Simulation summary

Within ωB97M-V//ωB97X-D3(BJ), the gas-phase ligand-exchange reaction Ga(C₂H₅)₃ + Si₂H₆ → GaH(C₂H₅)₂ + CH₃CH₂SiH₂SiH₃ (remark: not checked against measurements) is found to have a singlet TS enthalpy relative to isolated reactants (T = 298 K) of 100.9 kJ mol⁻¹.
the gas-phase reaction Ta(nPr)F4 → TaHF4 + propene was studied in PBE0-D3(BJ) (remark: not checked against measurements; the saddle lies below the separated products), where its one-step activation enthalpy at 298 K equals 129.7 kJ mol⁻¹ and its activation entropy ΔS‡ at T = 298 K and p = 1 bar for a single step equals -13 J/(mol K).
Within r2SCAN-D4//PBE0-D3(BJ), the gas-phase reaction BiH2(OMe) → BiH + MeOH (remark: not checked against measurements; the products need a change of spin) is found to have a one-step activation enthalpy at 298 K of 140.6 kJ mol⁻¹.
Within r2SCAN-D4//ωB97X-D3(BJ), the gas-phase reaction Al(CH3)3 + cyclo[OSiH2OSiH2] → Al(OSiH2OSiH2CH3)(CH3)2 (second reactant: a molecular model of a siloxane ring of two Si; surface modeled: silica) (remark: not checked against measurements) is found to have a singlet TS enthalpy relative to isolated reactants (T = 298 K) of -64.9 kJ mol⁻¹.
the gas-phase protolysis ScCl3 + HCOOH → Sc(HCOO)Cl2 + HCl was studied in CCSD(T)//ωB97X-D3(BJ) (remark: the same calculation in ωB97M-V missed its lab check on activation energies; the saddle lies below the separated products; its basis overbinds saddles with such heavy atoms, so the barrier is probably too low), where its singlet TS enthalpy relative to isolated reactants (T = 298 K) equals -76.2 kJ mol⁻¹.
the protonolysis reaction SiH(CH₃)₃(g) + HCl(g) → SiHCl(CH₃)₂(g) + CH₄(g) was studied in r2SCAN-D4//ωB97X-D3(BJ) (remark: the same calculation in ωB97M-V missed its lab check on activation energies), where its singlet TS enthalpy relative to isolated reactants (T = 298 K) equals 130.1 kJ mol⁻¹.
the gas-phase reaction TaH(OEt)4 → Ta(OEt)3 + EtOH was studied in PBE0-D3(BJ) (remark: not checked against measurements; the saddle lies below the separated products), where its one-step activation enthalpy at 298 K equals 230.5 kJ mol⁻¹ and its activation entropy ΔS‡ at T = 298 K and p = 1 bar for a single step equals 4 J/(mol K).
the gas-phase reaction Rh(iPr-amd)(chd) + H2 → RhH(chd) + HiPr-amd (chd: 1,3-cyclohexadiene, iPr-amd: N,N'-diisopropylacetamidinato) was studied in ωB97M(2)//PBE0-D3(BJ) (remark: not checked against measurements; the saddle lies below the separated products; oxidative addition wasn't searched), where its ΔH‡ (298 K), one step, relative to separated reactants equals 57.1 kJ mol⁻¹.
the gas-phase ligand-exchange reaction MoO₂I₂ + Si₂H₆ → MoH(O)₂I + SiH₃SiH₂I was studied in CCSD(T)//ωB97X-D3(BJ) (remark: not checked against measurements; its basis overbinds saddles with such heavy atoms, so the barrier is probably too low), where its singlet TS enthalpy relative to isolated reactants (T = 298 K) equals 109.3 kJ mol⁻¹.
the gas-phase reaction Rh(dmap)3 + NH3 → Rh(NH2)(dmap)2 + Hdmap (dmap: 1-dimethylamino-2-propoxo) was studied in ωB97M-V//PBE0-D3(BJ) (remark: not checked against measurements; the saddle lies below the separated products; the reactants first form a complex; the barrier from the reactants' complex may be much higher), where its ΔH‡ (298 K), one step, relative to separated reactants equals -3.6 kJ mol⁻¹, its one-step Gibbs activation energy at 298 K and 1 bar with respect to the free reactants equals 36 kJ mol⁻¹, its one-step Gibbs activation energy at 500 K and 1 bar with respect to the free reactants equals 66 kJ mol⁻¹ and its one-step Gibbs activation energy at 700 K and 1 bar with respect to the free reactants equals 97 kJ mol⁻¹.
Within PBE0-D3(BJ), the gas-phase reaction MoEt4 → MoHEt3 + C2H4 (remark: not checked against measurements) is found to have a one-step activation enthalpy at 298 K of 151.8 kJ mol⁻¹ and an activation entropy ΔS‡ at T = 298 K and p = 1 bar for a single step of -47 J/(mol K).
the gas-phase reaction MoCl5 + HOSiH2OSiH2OH → Mo(OSiH2OSiH2OH)Cl4 + HCl (second reactant: a molecular model of a pair of neighbouring silanols; surface modeled: silica) was studied in PW6B95-D3(BJ)//ωB97X-D3(BJ) (remark: not checked against measurements; a proton relay through the neighboring OH wasn't searched, and can be far lower), where its activation enthalpy ΔH‡ at 298 K for the doublet pathway from isolated reactants equals -8.5 kJ mol⁻¹.
Within CCSD(T)//PBE0-D3(BJ), the gas-phase reaction AsH2(NHtBu) → AsH + tBuNH2 (remark: not checked against measurements; the products need a change of spin) is found to have a one-step activation enthalpy at 298 K of 180.9 kJ mol⁻¹.
the gas-phase oxidative addition Pt(CH3)2(cod) + H2 → PtH2(CH3)2(cod) (cod: 1,5-cyclooctadiene) was studied in PBE0-D3(BJ)//ωB97X-D3(BJ) (remark: the same calculation in ωB97M-V missed its lab check on activation energies), where its singlet TS enthalpy relative to isolated reactants (T = 298 K) equals 96.6 kJ mol⁻¹.
Within CCSD(T)//PBE0-D3(BJ), the gas-phase reaction Rh(EtCp)(C2H4)2 + NH3 → Rh(NH2)(C2H4)2 + EtCpH (remark: not checked against measurements; the saddle lies below the separated products; the barrier from the reactants' complex may be much higher) is found to have a ΔH‡ (298 K), one step, relative to separated reactants of 168.8 kJ mol⁻¹.
the gas-phase reaction SiMe3(OMe) + NH3 → SiMe2(NH2)(OMe) + CH4 was studied in ωB97M-V//PBE0-D3(BJ) (remark: not checked against measurements; the barrier from the reactants' complex may be much higher), where its ΔH‡ (298 K), one step, relative to separated reactants equals 195.7 kJ mol⁻¹, its one-step Gibbs activation energy at 298 K and 1 bar with respect to the free reactants equals 242 kJ mol⁻¹, its one-step Gibbs activation energy at 500 K and 1 bar with respect to the free reactants equals 274 kJ mol⁻¹ and its one-step Gibbs activation energy at 700 K and 1 bar with respect to the free reactants equals 305 kJ mol⁻¹.